crystal & symmetry & case & functional & nearest-neighbor distance averaged over all atoms [Å] & min. Si–1NN distance [Å] \\
\hline
Co1 Ni3 Si8 & R-3m & under +3.38% shear between [1-100] and [11-20] & DFT (PBE) & 2.312 & 2.286 \\